Calculated properties

La4BiO4(SO4)(OH)S2 [Pc] by hybrid DFT (HSE06) => calculated lowest direct bandgap 3.02 eV
Ca2BN2(N3) [R-3m] by DFT (r2SCAN) => electronic part of the relative permittivity (ε_el) 3.23, frequency of the softest optical mode at the Brillouin-zone center 41 cm^-1, max. Gamma-point phonon frequency (incl. LO/TO splitting) 2247 cm^-1
BaPtV2O8 [C2/m] by hybrid DFT (HSE06) => calculated bandgap 3.30 eV
TaNCl [Pmmn] by r2SCAN+rVV10, for the best-conducting or the mean polarisation => photon energy for an interband contribution of 1 to the imaginary permittivity (light polarized along the best-conducting direction or polarization-averaged) 0.37 eV, energy of the first plasmon for the polarisation of highest conductivity or averaged over polarisations 3.06 eV
TaNbS4 [P-3m1] by DFT (r2SCAN) => V/N 20.4 Å³ per atom
Cs2NaBiBr6 [P-3m1] by r2SCAN+rVV10 => formation energy -1.56 eV per atom
Nb2GeB2 [P-6m2] by DFT (r2SCAN) => formation energy -0.67 eV per atom
HfNb4SnC4 [R-3m] by DFT-PBEsol => V/N 13.1 Å³ per atom